compound & case & method & remark & m*$_{opt}$ (electrons) [m_0] & unscreened plasma frequency [eV] \\
\hline
BP (F-43m) with C on 6.25% of the B sites (2.7×10²¹ cm⁻³) & periodic array of neutral dopants, at the undoped r2SCAN lattice, no spin-orbit coupling & HSE06 on r2SCAN geometries & this method missed its lab check & 0.434 & 2.92 \\